DFT results

compound; case; theory; remark; activation energy of the defect diffusion coefficient, charge +1, 100–400 °C [eV]; log₁₀(D₀ / cm² s⁻¹) for charge state +1, 100–400 °C
H at an interstitial site in a-SnO2; 156-atom sample no. 2; r2SCAN + transition-state theory; "a learned potential made the glass; the activation energy is too high, to judge by measurements on In-Ga-Zn oxides"; 1.48; -1.0
interstitial hydrogen in amorphous indium gallium zinc oxide (In:Ga:Zn = 10:1:1); 177-atom sample no. 2; HISS + transition-state theory with r2SCAN prefactors; "a learned potential made the glass; the activation energy is too high, to judge by measurements"; 1.63; -0.7